Simulation summary

Q: What does TASK on r2SCAN geometries give for bulk SiGe (F-43m) in which 1.56% of the germanium sites are occupied by phosphorus (impurity density 3.7×10²⁰ cm⁻³) (ordered alloy, periodically repeated neutral dopants, lattice constants fixed at the undoped r2SCAN values, no SOC) (remark: not checked against measurements)?
A: The dopant scattering strength for electrons 0.04 eV from the band edge at scattering vector 0.57 Å⁻¹, as rms matrix element times cell volume is 14 eV Å³.

Q: What does LAK on r2SCAN geometries give for InGaZnO₄ (R3m) with [Be_Zn] = 7.7×10²⁰ cm⁻³ (6.25% of all Zn sites) (Ga/Zn layer-ordered crystal, periodic neutral dopants, pristine r2SCAN cell, no SOC) (remark: not checked against measurements)?
A: The dopant scattering strength for electrons 1.09 eV from the band edge at scattering vector 0.60 Å⁻¹, as rms matrix element times cell volume is 20 eV Å³.

Q: What does TASK on r2SCAN geometries give for Ge (Fd-3m) with As on 0.781% of the Ge sites (3.4×10²⁰ cm⁻³) (periodic array of neutral dopants, at the undoped r2SCAN lattice, no spin-orbit coupling, conduction band edge taken at L) (remark: not checked against measurements)?
A: The dopant scattering strength for electrons 0.02 eV from the band edge at scattering vector 0.96 Å⁻¹, as rms matrix element times cell volume is 160 eV Å³.

Q: What does TASK on r2SCAN geometries give for monoclinic Ga₂O₃ (β phase, C2/m) with a substitutional Hf density of 9.5×10²⁰/cm³ (2.5% of the Ga lattice sites) (neutral dopant in a periodic supercell, site coordinated by 6 O, undoped r2SCAN lattice parameters, without SOC) (remark: not checked against measurements)?
A: The dopant scattering strength for electrons 1.19 eV from the band edge at scattering vector 0.67 Å⁻¹, as rms matrix element times cell volume is 19 eV Å³.

Task: estimate the LAK on r2SCAN geometries result for bulk ZnO (P63mc) in which hydrogen occupies 2.78% of the oxygen positions (impurity density 1.2×10²¹ cm⁻³) (periodic impurity array (q = 0), undoped r2SCAN latt. params., site sym. 3m, w/o SOC) (remark: not checked against measurements; another form is close in energy, and other methods may prefer it).
Answer: dopant scattering strength for electrons 1.05 eV from the band edge at scattering vector 0.60 Å⁻¹, as rms matrix element times cell volume 150 eV Å³

Q: What does LAK on r2SCAN geometries give for 4H-SiC (space group P6₃mc) with 1.56% of the Si atoms replaced by P (7.6×10²⁰ cm⁻³) (charge-neutral periodic doping, quasicubic site bonded to 4 carbon atoms, cell fixed to the undoped r2SCAN lattice, dopant site symmetry 3m, no spin-orbit interaction) (remark: not checked against measurements; another form is close in energy, and other methods may prefer it)?
A: The dopant scattering strength for electrons 0.00 eV from the band edge at scattering vector 1.18 Å⁻¹, as rms matrix element times cell volume is 20 eV Å³.

Task: estimate the LAK on r2SCAN geometries result for Ga-substituted ZnO (P63mc, Zn-site dopant fraction 2.08%, dopant density 8.8×10²⁰ cm⁻³) (periodic dopants in the neutral charge state, lattice vectors of the r2SCAN-relaxed undoped host, spin-orbit effects omitted) (remark: not checked against measurements).
Answer: dopant scattering strength for electrons 1.05 eV from the band edge at scattering vector 0.60 Å⁻¹, as rms matrix element times cell volume 43 eV Å³

Q: What does DFT (r2SCAN) give for bulk InAs (F-43m) in which 1.56% of the arsenic sites are occupied by tellurium (impurity density 2.8×10²⁰ cm⁻³) (neutral dopants in a periodic supercell, lattice constants fixed at the undoped r2SCAN+rVV10 values, without SOC) (remark: not checked against measurements)?
A: The dopant scattering strength for electrons 1.25 eV from the band edge at scattering vector 0.45 Å⁻¹, as rms matrix element times cell volume is 37 eV Å³.